Q: What does PBEsol give for neutral La on the Au site ($\mathrm{La_{Au}}$) in LaAuIn$_5$ [#123] (28-atom supercell, referenced to the pure elements)?
A: The defect formation enthalpy ΔH$_f$ is 2.79 eV.

Task: estimate the r2SCAN result for Rb$_2$NaMgF$_6$ [#139].
Answer: mean density of states in a window of roughly ±0.4 eV centred on E$_F$ 1.417 states/eV per atom